First-principles data

Formula, Symmetry, Functional, Lattice constant a [Å], Lattice constant b [Å], Lattice constant c [Å], Density [g/cm³], Mean distance to the nearest neighbour [Å], Β of the conventional cell [°]
Ge2H12B2N2, P21/c, r²SCAN+rVV10, 4.463, 7.600, 10.84, 2.030, 1.256, 113.0